Simulation summary

Compound; Case; Functional; Remark; Isotropic ⁶⁹Ga hyperfine coupling [MHz]; Principal ⁶⁹Ga hyperfine value (smallest in size) [MHz]; Principal ⁶⁹Ga hyperfine value (middle in size) [MHz]; Principal ⁶⁹Ga hyperfine value (largest in size) [MHz]
non-crystalline Ga-Zn oxide of metal composition Ga:Zn = 1:1; "Ga atom (neighbours O at 1.84, 1.84, 1.85 and 1.91 Å; nearest metal Ga at 3.12 Å; 4.7 Å from the defect) at an O vacancy (charge +1; the missing O was bonded to 2 Ga and 1 Zn; nearest metals Ga at 1.6 Å, Zn at 2.6 Å, Ga at 2.7 Å, Ga at 3.1 Å and Zn at 3.2 Å)"; r²SCAN; "not checked against measurements; a learned potential made the glass; this method's Ga and In couplings were 30 to 70% too small in two measured radicals; the isotropic part lacks core polarization; this form is never the stable one in HSE06"; 29.7; 28.1; 28.8; 32.2
amorphous form of Ga2O3; "Ga atom (neighbours O at 1.89, 1.90, 2.00, 2.01 and 2.06 Å; nearest metal Ga at 2.96 Å; 2.02 Å from the defect) at an O vacancy (charge +1; the missing O was bonded to 3 Ga; nearest metals Ga at 1.7 Å, Ga at 1.9 Å, Ga at 2.0 Å, Ga at 3.1 Å and Ga at 3.4 Å)"; LAK on r²SCAN geometries; "not checked against measurements; a learned potential made the glass; the isotropic part lacks core polarization; this form is never the stable one in HSE06"; 108; 100; 100; 123
non-crystalline Ga-Zn oxide of metal composition Ga:Zn = 2:1; "Ga atom (neighbours O at 1.82, 1.86 and 1.87 Å; nearest metal Ga at 2.80 Å; 1.78 Å from the defect) at an O vacancy holding one H (charge 0; as H on metal; the missing O was bonded to 2 Ga and 1 Zn; nearest metals Ga at 1.6 Å, Ga at 1.8 Å, Zn at 2.1 Å, Ga at 3.2 Å and Ga at 3.3 Å)"; LAK on r²SCAN geometries; "not checked against measurements; a learned potential made the glass; the isotropic part lacks core polarization; this form is never the stable one in HSE06"; 781; 725; 727; 892
non-crystalline In-Ga oxide of metal composition In:Ga = 1:5; "Ga atom (neighbours O at 1.84, 1.88 and 1.88 Å; nearest metal Ga at 2.80 Å; 1.82 Å from the defect) with the most spin in its sphere at an O vacancy (charge +1; the missing O was bonded to 1 In and 2 Ga; nearest metals Ga at 1.8 Å, Ga at 2.0 Å, In at 2.1 Å, Ga at 3.6 Å and Ga at 3.6 Å)"; r²SCAN; "not checked against measurements; a learned potential made the glass; this method's Ga and In couplings were 30 to 70% too small in two measured radicals; the isotropic part lacks core polarization; this form is never the stable one in HSE06"; 1838; 1774; 1776; 1965
non-crystalline Ga-Zn oxide of metal composition Ga:Zn = 5:1; "Ga atom (neighbours O at 1.86, 1.86, 1.88 and 1.89 Å; nearest metal Ga at 2.94 Å; 4.07 Å from the defect) at an O vacancy holding two H (charge +1; as one H on metal and a hydroxyl; the missing O was bonded to 3 Ga; nearest metals Ga at 1.8 Å, Ga at 1.9 Å, Ga at 2.3 Å, Zn at 2.8 Å and Ga at 3.0 Å)"; r²SCAN; "not checked against measurements; a learned potential made the glass; this method's Ga and In couplings were 30 to 70% too small in two measured radicals; the isotropic part lacks core polarization; this form is never the stable one in HSE06"; 45.1; 43.9; 44.3; 47.1
amorphous In-Ga oxide (In:Ga = 1:1); "Ga atom (neighbours O at 1.81, 1.83 and 1.83 Å; nearest metal Ga at 2.73 Å; 1.77 Å from the defect) at an O vacancy (charge +1; the missing O was bonded to 1 In and 2 Ga; nearest metals Ga at 1.7 Å, Ga at 1.8 Å, In at 2.5 Å, In at 3.5 Å and In at 3.8 Å)"; r²SCAN; "not checked against measurements; a learned potential made the glass; this method's Ga and In couplings were 30 to 70% too small in two measured radicals; the isotropic part lacks core polarization; this form is never the stable one in HSE06"; 516; 464; 470; 615
amorphous In-Ga-Zn oxide (In:Ga:Zn = 1:3:2); "Ga atom (neighbours O at 1.85, 1.88, 1.88 and 1.94 Å; nearest metal Ga at 2.89 Å; 2.43 Å from the defect) at interstitial H (charge 0; as H on metal; nearest metals Zn at 1.8 Å, Ga at 2.4 Å, Ga at 2.6 Å, Ga at 3.1 Å and Ga at 3.3 Å)"; HSE06 on r²SCAN geometries; "a learned potential made the glass; this method's Ga and In couplings were 30 to 70% too small in two measured radicals; the isotropic part lacks core polarization; this form is never the stable one in HSE06"; -41.4; -37.5; -43.2; -43.6
amorphous InGaZnO4 of low density (5.53 g/cm³); "Ga atom (neighbours O at 1.82, 1.82 and 1.87 Å; nearest metal In at 2.97 Å; 1.96 Å from the defect) with the most spin in its sphere at an O vacancy (charge +1; the missing O was bonded to 2 In and 1 Ga; nearest metals In at 2.0 Å, Ga at 2.0 Å, In at 2.7 Å, Ga at 2.9 Å and Zn at 3.3 Å)"; LAK on r²SCAN geometries; "not checked against measurements; a learned potential made the glass; the isotropic part lacks core polarization; this form is never the stable one in HSE06"; 896; 837; 839; 1012
non-crystalline Ga-Zn oxide of metal composition Ga:Zn = 1:2; "Ga atom (neighbours O at 1.83, 1.87 and 1.88 Å; H at 1.65 Å; nearest metal Zn at 2.83 Å; 1.65 Å from the defect) at an O vacancy holding one H (charge 0; as H on metal; the missing O was bonded to 1 Ga and 3 Zn; nearest metals Ga at 1.8 Å, Zn at 2.1 Å, Zn at 2.2 Å, Zn at 3.0 Å and Ga at 3.3 Å)"; HSE06 on r²SCAN geometries; "not checked against measurements; a learned potential made the glass; this method's Ga and In couplings were 30 to 70% too small in two measured radicals; the isotropic part lacks core polarization; this form is never the stable one in HSE06"; 82.6; 78.1; 78.3; 91.6
non-crystalline In-Ga oxide of metal composition In:Ga = 1:2; "Ga atom (neighbours O at 1.85, 1.87 and 1.90 Å; nearest metal Ga at 2.90 Å; 1.52 Å from the defect) with the most spin in its sphere at an O vacancy (charge +1; the missing O was bonded to 1 In and 2 Ga; nearest metals Ga at 1.5 Å, Ga at 1.9 Å, In at 2.4 Å, Ga at 3.5 Å and Ga at 3.5 Å)"; r²SCAN; "not checked against measurements; a learned potential made the glass; this method's Ga and In couplings were 30 to 70% too small in two measured radicals; the isotropic part lacks core polarization; this form is never the stable one in HSE06"; 1366; 1310; 1311; 1479
amorphous In-Ga-Zn oxide (In:Ga:Zn = 1:4:1); "Ga atom (neighbours O at 1.85, 1.85 and 1.89 Å; nearest metal Ga at 2.96 Å; 1.71 Å from the defect) with the most spin in its sphere at an O vacancy (charge +1; the missing O was bonded to 1 In and 2 Ga; nearest metals Ga at 1.7 Å, Ga at 2.2 Å, In at 2.5 Å, Ga at 3.1 Å and Ga at 3.4 Å)"; HSE06 on r²SCAN geometries; "not checked against measurements; a learned potential made the glass; this method's Ga and In couplings were 30 to 70% too small in two measured radicals; the isotropic part lacks core polarization; this form is never the stable one in HSE06"; 2588; 2511; 2515; 2739